Calculated properties

an O vacancy with added 2 H near the interface of orthorhombic Hf0.5Zr0.5O2(100) on amorphous Al2O3, 0.0 Å into the amorphous Al2O3 from interface 1 | HISS (remark: one site in one model; a metastable level in HSE06; the glass itself may hold the carrier; the same calculation in HSE06 missed its lab check) | (0/-1) charge transition level above the VBM of orthorhombic Hf0.5Zr0.5O2: 5.96 eV | (-1/-2) charge transition level above the VBM of orthorhombic Hf0.5Zr0.5O2: 6.02 eV